Q: What does r2SCAN ΔSCF on r2SCAN+rVV10 geometries give for a surface Ru atom (bonded to O and 9 Ru, and to Cl of the adsorbate; 1.1 Å below the adsorbate-free surface's top heavy atom) beside reacted SiMe3Cl (split into C3H9Si (on O) and Cl (on Ru)) on Ru(0001)-(2×2) with 0.25 ML of O in hcp sites (adsorbed at an areal density of 0.99/nm²) (remark: its lab check passed, but had no case like this; other products may be lower)?
A: The Ru 3d5/2 core-electron binding energy (CEBE) from E_F on a scale anchored to one measured line is 280.05 eV, the XPS chemical shift of Ru 3d5/2 from the substrate component is 0.05 eV, the Ru 3d5/2 XPS shift due to initial-state effects, measured from the substrate's own peak is 0.14 eV and the final-state relaxation term in BE(Ru 3d5/2) − BE(substrate Ru 3d5/2) is -0.09 eV.